Calculated properties

At the r²SCAN ΔSCF on r²SCAN+rVV10 geometries level, a C atom (in C4H13N2OZr; bonded to 3 H and N; one of 4 alike) of the adsorbed product of the step O-Zr(NMe2)3* + H2O → O-Zr(NMe2)2(OH)* + HNMe2 (earlier: Zr(NMe2)4 binds at O-H and loses NMe2 as HNMe2) on HfO₂(-111) (monoclinic, hydroxylated, 2.3 terminal OH nm⁻² + 2.3 bridging OH nm⁻²) (adsorbate coverage of 0.76 per nm²) (remark: its lab check passed, but had no case like this; the product may have lower forms) shows a C 1s binding energy (referenced to the vacuum level of the adsorbate-free surface, calibrated to one measured line) of 290.28 eV.

At the RPBE ΔSCF on r²SCAN+rVV10 geometries level, a C atom (bonded to 3 H and C; one of 9 alike) of intact adsorbed Ta(NtBu)(NEt2)3 on clean Ir(111) surface (adsorbate coverage of 0.63 per nm²) (remark: its lab check passed, but had no case like this; a charge-transfer final state, so the main line may lie higher) shows a C 1s binding energy (referenced to the Fermi level, calibrated to one measured line) of 284.79 eV.